DFT results

We ran r2SCAN meta-GGA on Pt4Cu5 (#139) and found that its E_form is -0.1 eV per atom.
We ran vdW-DF2 on Sc3Mn2PdGe3 (#38) (remark: not the ground state; doubtful: it includes the strain energy of another functional's geometry) and found that its E_form is -0.5 eV per atom.
We ran DFT (PBEsol) on La2FeSnO6 (#148) (remark: not the ground state) and found that its E_form is -2.4 eV per atom.
We ran PET-MAD-S 1.6 (machine-learned potential) on TaPd8 (#139) and found that its average volume per atom is 15 Å^3/atom.
We ran SevenNet-l3i5 (machine-learned potential) on the (110) FePdAl2 surface (#123) (4.1 Å slab) and found that its surface energy σ is 1.7 J m⁻².
We ran DFT (PBEsol) on the (110) Rh2Sn surface (#62) (6.7 Å slab) and found that its mean density of states in a window of roughly ±0.2 eV centred on E_F is 1.023 states/eV per atom.
We ran SOGGA11 on Se substituting for Br (next to 1 Mn) in Rb2MnBr4 (I4/mmm) (1 in 16) and found that its calculated largest energy gap near the Fermi level is 1.151 eV and its calculated gap between the highest occupied and lowest unoccupied levels is 0.418 eV.
We ran DFT (PBEsol) on the (100) strontium zinc oxide surface (#33) (9.4 Å slab) and found that its surface energy σ is 0.7 J m⁻².
When La2Nb25C27 (R-3m) (far pair) is calculated with HSE06 hybrid DFT, the mean density of states in a window of roughly ±0.4 eV centred on E_F is 0.287 states/eV per atom.
We ran PET-OMat-S (machine-learned potential) on ordered Sn0.2Ge0.4Si0.4 (#1) and found that its average volume per atom is 25 Å^3/atom.
We ran HSE12s on Au2Sb (#194) and found that its calculated bandgap is 0.0 eV.
We ran r2SCAN+SOC on the (10-11) Pd3S2 surface (#155) (13.1 Å slab) and found that its mean density of states in a window of roughly ±0.2 eV centred on E_F is 0.416 states/eV per atom.